According to hybrid DFT (HSE06), Na₂ZnO₂ (space group I4/mmm) has a volume of 14.6 Å³/atom.
According to optB86b-vdW, LaY4Cu (space group P4/mmm) has a volume of 28.4 Å³/atom.
According to DFT (r2SCAN), InSnSb (space group P3m1) (-1.5% strain applied along the [0001] axis) has a volume of 29.4 Å³/atom.
At the MACE-MPA-0 (machine-learned potential) level, Zr₈AgAuGa₂ (space group P422) shows a volume of 21.1 Å³/atom.